First-principles data

Q: What does rev-vdW-DF2 give for the reaction HCOOH* → CHOH* + O* on Ir(211)?
A: The oxygen-carbon distance in the activated complex (bond being broken) is 1.90 Å, the absolute value of the transition-state imaginary frequency, frozen slab is 344 cm^-1, the q_ads(TS), net Bader charge is -0.53 e and the E_ZPE(TS) − E_ZPE(IS) is -0.04 eV.

Q: What does rev-vdW-DF2 give for the reaction cyclo[CH(O)CHCHCHCH]* → (Cp)* + O* on Rh(111)?
A: The oxygen-carbon distance in the activated complex (bond being broken) is 1.89 Å, the absolute value of the transition-state imaginary frequency, frozen slab is 423 cm^-1, the q_ads(TS), net Bader charge is -0.68 e and the E_ZPE(TS) − E_ZPE(IS) is -0.04 eV.

Q: What does rev-vdW-DF2 give for the decomposition of surface-bound HCOOH to surface-bound CHOH and oxygen adatom on Ru(10-11)?
A: The oxygen-carbon distance in the activated complex (bond being broken) is 1.87 Å, the absolute value of the transition-state imaginary frequency, frozen slab is 382 cm^-1, the q_ads(TS), net Bader charge is -0.72 e and the E_ZPE(TS) − E_ZPE(IS) is -0.04 eV.